* pristine platinum (111) surface, one impact of a neutral 4 eV Xe atom, projectile launched 45° from the normal, aimed to miss one top-layer platinum atom by 0.70 Å and another by 1.57 Å, 0 K substrate, taken when the projectile feels the strongest force: r2SCAN+rVV10 on r2SCAN geometries (remark: not checked against measurements; one trajectory, not a mean) relative potential energy (reference: substrate at rest, projectile far from the surface) 1.52 eV
* fluorinated (1̄11) facet of m-HfO₂ carrying 18.3 F per nm², one impact of a neutral 25 eV Ar atom, incident along the normal, aimed at a point 0.1 Å from the highest atom, which is F, on a line that passes 0.08 Å from F 1.8 Å above the top and 0.69 Å from Hf at the top, slab at 0 K, at the moment of the greatest force on the projectile: r²SCAN (remark: not checked against measurements; one trajectory, not a mean) relative potential energy (reference: substrate at rest, projectile far from the surface) 12.07 eV
* pristine ruthenium (0001) surface, one impact of a neutral 5 eV O atom, incidence: normal, aim offset: 0.1 Å from the highest Ru, impact parameters: 0.10 Å (Ru, top) and 1.48 Å (Ru, 2.0 Å below top), slab: 0 K, frame: max. force on projectile: PBEsol on r2SCAN geometries (remark: not checked against measurements; one trajectory, not a mean) relative potential energy (reference: substrate at rest, projectile far from the surface) 3.50 eV
* NH₂/NH-terminated amorphous Si₃N₄ after structural rearrangement, one impact of a neutral 25 eV Ar atom, incident along the normal, on a line that passes 1.12 Å from N 4.2 Å below the top and 0.41 Å from Si 5.2 Å below the top, slab at 0 K, at the moment of the greatest force on the projectile: r²SCAN (remark: not checked against measurements; one trajectory, not a mean; a learned potential made the glass) relative potential energy (reference: substrate at rest, projectile far from the surface) 8.36 eV
* bare W(100), one impact of a neutral 25 eV He atom, incident along the normal, on a line that passes 1.19 Å from W at the top and 1.11 Å from W 1.5 Å below the top, slab at 0 K, at the moment of the greatest force on the projectile: r²SCAN (remark: not checked against measurements; one trajectory, not a mean) relative potential energy (reference: substrate at rest, projectile far from the surface) 20.14 eV
* amorphous SiO₂ with a free OH surface concentration of 1.4 × 10¹⁴ cm⁻², one impact of a neutral 25 eV H atom, incident along the normal, aimed at a point 0.1 Å from the highest Si atom, on a line that passes 1.28 Å from O at the top and 1.96 Å from H 0.1 Å above the top, slab at 0 K, at the moment of the greatest force on the projectile: r2SCAN+rVV10 on r2SCAN geometries (remark: not checked against measurements; the pseudopotentials make the closest collision's repulsion too low; one trajectory, not a mean; a learned potential made the glass) relative potential energy (reference: substrate at rest, projectile far from the surface) 23.67 eV
* chlorine-terminated silicon (100) in the 2×1 reconstruction (one Cl at each end of every dimer), one impact of a neutral 15 eV Ar atom, incident along the normal, aimed at a point 0.1 Å from the highest atom, which is Cl, on a line that passes 0.10 Å from Cl 1.9 Å above the top and 0.67 Å from Si at the top, slab at 0 K, at the moment of the greatest force on the projectile: RPBE on r2SCAN geometries (remark: not checked against measurements; one trajectory, not a mean) relative potential energy (reference: substrate at rest, projectile far from the surface) 8.54 eV
* graphite cut parallel to the (0001) plane, one impact of a neutral 14 eV Ar atom, projectile launched 45° from the normal, aimed to miss one top-layer carbon atom by 1.42 Å and another by 0.43 Å, 0 K substrate, taken when the projectile feels the strongest force: r²SCAN (remark: not checked against measurements; one trajectory, not a mean) relative potential energy (reference: substrate at rest, projectile far from the surface) 4.31 eV
* (2×1)-reconstructed Si₀.₅Ge₀.₅(100) surface with every dimer atom capped by a single Cl, one impact of a neutral 25 eV Ar atom, incident along the normal, aimed at a point 0.1 Å from the middle of the widest gap between the top atoms, on a line that passes 1.85 Å from Ge 1.2 Å below the top and 0.23 Å from Ge 2.5 Å below the top, slab at 0 K, at the moment of the greatest force on the projectile: r²SCAN (remark: not checked against measurements; one trajectory, not a mean) relative potential energy (reference: substrate at rest, projectile far from the surface) 17.70 eV
* pristine copper (111) surface, one impact of a neutral 50 eV Ar atom, incident along the normal, aimed at a point 0.1 Å from the middle of the widest gap between the top atoms, on a line that passes 1.36 Å from Cu at the top and 1.47 Å from Cu at the top, slab at 0 K, at the moment of the greatest force on the projectile: r2SCAN+rVV10 on r2SCAN geometries (remark: not checked against measurements; one trajectory, not a mean) relative potential energy (reference: substrate at rest, projectile far from the surface) 17.99 eV